We ran harmonic transition-state theory on optB88-vdW//rev-vdW-DF2 on Mo(C$_6$H$_6$)$_2$* → Mo(C$_6$H$_6$)* + C$_6$H$_6$* on Mo(110) precovered with 11.4 O atoms/nm² (1.75 nm² cell) (remark: the same calculation in rev-vdW-DF2 missed its lab check on clean surfaces' barriers; the layer has a lower arrangement that the search missed; the path may rise further; only an estimate, as no saddle converged) and found that its base-10 logarithm of the reaction probability per incident gas molecule at 300 °C, if not blocked by the layer is 0.0.

When the HCOOH* → CHOH* + O* step on the (10$\bar{1}$5) facet of Ru precovered with 2.2 TMM per nm² (1.35 nm² cell, tmm: trimethylenemethane) is calculated with harmonic transition-state theory on optB88-vdW//rev-vdW-DF2 (remark: the same calculation in rev-vdW-DF2 missed its lab check on clean surfaces' barriers; the layer has a lower arrangement that the search missed; counts from the reactant's rearranged layer; the search may have missed a lower arrangement of the layer; any barrier to entering the layer is left out), the base-10 logarithm of the reaction probability per incident gas molecule at 300 °C, if not blocked by the layer is -0.2.